First-principles data

At the transition-state theory on PBE0-D3(BJ) level, the gas-phase reaction BMe2(NHEt) → BHMe2 + HN=CHMe (remark: not checked against measurements; the saddle lies below the separated products) shows a log10[k∞(200 °C)/s⁻¹] of -12.7, a log10[k∞(300 °C)/s⁻¹] of -8.2 and a log10[k∞(400 °C)/s⁻¹] of -5.0.
At the transition-state theory on r2SCAN-D4//PBE0-D3(BJ) level, the gas-phase reaction Ga(NMe2) → GaH + MeN=CH2 (remark: not checked against measurements; the saddle lies below the separated products) shows a log10[k∞(200 °C)/s⁻¹] of -3.2, a log10[k∞(300 °C)/s⁻¹] of 0.4 and a log10[k∞(400 °C)/s⁻¹] of 2.6.
At the transition-state theory on r2SCAN-D4//PBE0-D3(BJ) level, the gas-phase reaction TaCl4(OiPr) → TaHCl4 + Me2CO (remark: not checked against measurements; the saddle lies below the separated products; a structure keeps a stray imaginary mode) shows a log10[k∞(200 °C)/s⁻¹] of -5.0, a log10[k∞(300 °C)/s⁻¹] of -1.8 and a log10[k∞(400 °C)/s⁻¹] of 0.4.
At the transition-state theory on ωB97M(2)//PBE0-D3(BJ) level, the gas-phase reaction Te(NEt2)2 → Te(NHEt)(NEt2) + C2H4 (remark: not checked against measurements) shows a log10[k∞(200 °C)/s⁻¹] of -16.3, a log10[k∞(300 °C)/s⁻¹] of -11.1 and a log10[k∞(400 °C)/s⁻¹] of -7.5.
At the transition-state theory on r2SCAN-D4//PBE0-D3(BJ) level, the gas-phase reaction Ta(iPr)F4 → TaHF4 + propene (remark: not checked against measurements; the saddle lies below the separated products) shows a log10[k∞(200 °C)/s⁻¹] of -2.6, a log10[k∞(300 °C)/s⁻¹] of 0.0 and a log10[k∞(400 °C)/s⁻¹] of 1.9.
According to transition-state theory on r2SCAN-D4//PBE0-D3(BJ), the gas-phase reaction Ti(NiPr2)4 → Ti(NHiPr)(NiPr2)3 + propene (remark: not checked against measurements) has a log10[k∞(200 °C)/s⁻¹] of -16.4, a log10[k∞(300 °C)/s⁻¹] of -11.2 and a log10[k∞(400 °C)/s⁻¹] of -7.4.
At the transition-state theory on ωB97M(2)//PBE0-D3(BJ) level, the gas-phase reaction SeH(NEt2) → SeH(NHEt) + C2H4 (remark: not checked against measurements) shows a log10[k∞(200 °C)/s⁻¹] of -17.5, a log10[k∞(300 °C)/s⁻¹] of -12.0 and a log10[k∞(400 °C)/s⁻¹] of -8.1.
According to transition-state theory on PBE0-D3(BJ), the gas-phase reaction BiH2(OEt) → BiH + EtOH (remark: not checked against measurements; the products need a change of spin) has a log10[k∞(200 °C)/s⁻¹] of -2.6, a log10[k∞(300 °C)/s⁻¹] of 0.2 and a log10[k∞(400 °C)/s⁻¹] of 2.2.
At the transition-state theory on PBE0-D3(BJ) level, the gas-phase reaction SiPh(OMe)3 → SiHPh(OMe)2 + HCHO (remark: not checked against measurements) shows a log10[k∞(200 °C)/s⁻¹] of -20.6, a log10[k∞(300 °C)/s⁻¹] of -14.7 and a log10[k∞(400 °C)/s⁻¹] of -10.6.
According to transition-state theory on PBE0-D3(BJ), the gas-phase reaction In(nPr)Cl2 → InHCl2 + propene (remark: not checked against measurements) has a log10[k∞(200 °C)/s⁻¹] of -8.3, a log10[k∞(300 °C)/s⁻¹] of -4.6 and a log10[k∞(400 °C)/s⁻¹] of -1.9.
At the transition-state theory on CCSD(T)//PBE0-D3(BJ) level, the gas-phase reaction PH2(OEt) → PH3 + MeCHO (remark: not checked against measurements) shows a log10[k∞(200 °C)/s⁻¹] of -23.1, a log10[k∞(300 °C)/s⁻¹] of -16.7 and a log10[k∞(400 °C)/s⁻¹] of -12.2.
According to transition-state theory on ωB97M(2)//PBE0-D3(BJ), the gas-phase reaction Be(OMe)2 → BeH(OMe) + HCHO (remark: not checked against measurements) has a log10[k∞(200 °C)/s⁻¹] of -12.3, a log10[k∞(300 °C)/s⁻¹] of -7.9 and a log10[k∞(400 °C)/s⁻¹] of -4.8.